Calculated properties

InBi in P4/nmm, (100) surface, 14.9 Å film | GGA-PBE | work function: 4.03 eV
PdAu3, (111) film, about 9 Å thick, with Cu for the outermost Au | vdW-DF-cx | work function: 4.69 eV
(001) MnP surface in Pnma, no. 62, 5.8 Å film | GGA-PBEsol (remark: doubtful) | work function: 5.07 eV
(001) Co surface in Fd-3m, no. 227, 5.9 Å film | GGA-PBE | work function: 4.05 eV; vs experimental value: Co (P63/mmc): work function = 4.79 eV
MnSe2, slab model of the (001) surface, about 9 Å thick, with Te for the outermost Se | r²SCAN | work function: 4.74 eV
MoReS4 in Cm, sheet, 1 layer | PBE+D3(BJ) | work function: 4.53 eV
(110) Mg2ZnPd surface in Fm-3m, no. 225, 6.9 Å film | rev-vdW-DF2 | work function: 4.11 eV
(010) FeCoB2 surface in P2_1/m, no. 11, 6.0 Å film | GGA-PBE | work function: 5.04 eV
ZnSnAs2 in P3m1, (11-20) surface, 6.3 Å film | DFT-LDA | work function: 5.19 eV
Ag2PdSn in P3m1, (11-20) surface, 6.1 Å film | r²SCAN | work function: 4.27 eV
α-Ta2C in P-3m1, (10-10) surface, 10.7 Å film | DFT-LDA | work function: 3.35 eV
(11-20) TaMoN2 surface in P3m1, no. 156, 9.2 Å film | GGA-PBEsol | work function: 3.90 eV
(010) Fe3CoNi2 surface in C2/m, no. 12, 3.6 Å film | r²SCAN | work function: 4.58 eV
(100) CeNi2GaAs surface in I4mm, no. 107, 8.1 Å film | r²SCAN | work function: 4.01 eV
CaAlSi, slab model of the (11-20) surface, about 10 Å thick (on the ordered crystal's own axes), with Sr for the outermost Ca | GGA-PBE | work function: 3.65 eV
(110) CrTiHfN3 surface in I4mm, no. 107, 8.6 Å film | DFT-LDA | work function: 3.14 eV